First-principles data

β-Ga2O3, Os incorporated on the Ga sublattice, Ga site, CN = 6 (O), d_avg = 2.00 Å, M = 3 μB (q = +2), 2 μB (q = +1) by HSE06 (remark: such barriers missed their lab check, and real ones can be far lower) → classical capture barrier from the configuration-coordinate curves (electron capture at charge +2) 0.59 eV, Marcus capture barrier (electron capture at charge +2) 0.61 eV
diamond (C), substitutional As atom complexed with H in an interstitial position, total magnetic moment 1 μB for q = +1 and 0 μB for q = 0, metastable configuration at q = 0 by r²SCAN (remark: the pair isn't bound at some charges; such values missed their lab check) → relaxation energy (charge +1, from the geometry of charge 0) 0.20 eV, Huang Rhys factor (charge +1, from the geometry of charge 0) 2.1, effective phonon energy (charge +1, along the +1/0 configuration coordinate) 97 meV, relaxation energy (charge 0, from the geometry of charge +1) 0.22 eV, Huang Rhys factor (charge 0, from the geometry of charge +1) 2.4, effective phonon energy (charge 0, along the +1/0 configuration coordinate) 92 meV
CuI in F-43m, no. 216, fully relaxed (111)[1-10] shear deformation by r²SCAN → true shear stress (at 21% shear strain) 2.05 GPa, true shear stress (at 24.5% shear strain) 2.25 GPa, true shear stress (at 28% shear strain) 2.40 GPa, true shear stress (at 31.5% shear strain) 2.52 GPa, true shear stress (at 35% shear strain) 2.61 GPa, true shear stress (at 38.5% shear strain) 2.65 GPa
bare Mo(110), band of the symmetric Mo-O stretch of O bonded to three Mo (one mode per cell) at the reacting site after the step OH* → O* + H* (earlier: OH is adsorbed alone), 1.1 nm² cell by PBEsol (remark: the product may have lower forms) → mean length of the stretching bonds 2.043 Å
5-layer stack of InSe in AbbA CaaC BccB CaaC AbbA stacking, sites labeled bottom to top, uppercase for anions and lowercase for cations by r2SCAN+rVV10 (remark: not checked against measurements) → mean electrostatic potential at layer 2's atoms minus layer 1's (from the bottom) 15.4 mV, electron transfer upward from layer 1 to layer 2 -0.42 ×10¹² cm⁻², mean electrostatic potential at layer 3's atoms minus layer 2's (from the bottom) 2.9 mV, electron transfer upward from layer 2 to layer 3 -0.34 ×10¹² cm⁻², mean electrostatic potential at layer 4's atoms minus layer 3's (from the bottom) -2.9 mV, electron transfer upward from layer 3 to layer 4 0.34 ×10¹² cm⁻²
β-Ga2O3 (C2/m) with Pb on 8.33% of the Ga sites (3.2×10²¹ cm⁻³), periodic array of neutral dopants, site beside 6 O, at the undoped r2SCAN lattice, site symmetry m, no spin-orbit coupling by HSE06 on r2SCAN geometries (remark: not checked against measurements) → magnetic moment per dopant 1 μB, magnetic moment on Pb 0.38 μB, magnetic moment on Pb's neighbors 0.59 μB
gaseous Co(Me-amd)Cl, Me-amd: N,N'-dimethylacetamidinate by ωB97M-V//ωB97X-D3(BJ) → ground-state spin multiplicity 4
a shorted capacitor of monoclinic (P21/c) HfO2 (001) between O-ended RuO2(100) electrodes, 8 cation planes thick, clamped to the polar phase's lattice, twofold axis a along the polar phase's long axis, rutile RuO2 strained to fit the film, single domain by r2SCAN+rVV10 (remark: not checked against measurements; an electrode reconstructed; an interface reacted) → out-of-plane zero-field polarization of the structure in the film's middle (counted from cubic fluorite) 0.0 μC/cm², electric displacement field in the film's middle 0.0 μC/cm², out-of-plane strain in the film's middle (relative to the bulk at the same in-plane lattice) 0.3 %